compound  symmetry  system  method  distance of the Te vacancy's deepest level from a band edge, by DD-RSH-CAM [eV]  defect's donor level by DD-RSH-CAM, below the conduction-band bottom [eV]
trigonal InSiTe$_{3}$  P-31m  Te vacancy  the study of a defect in DD-RSH-CAM (with r2SCAN+rVV10's lattice and size correction)  0.37  0.69